At the MACE-MPA-0 (machine-learned potential) level, TaBiBa2O6 (R-3, #148) shows an energy relative to the Pmm2 phase of -86.65 meV per atom.